{"compound": "cubic PdSnS", "space_group": "P213", "method": "PBEsol", "magnetic moment [μB per atom]": 0.0}
{"compound": "tetragonal Li2BeSe2", "space_group": "I-42d", "method": "r²SCAN+rVV10", "volume [Å³ per atom]": 17}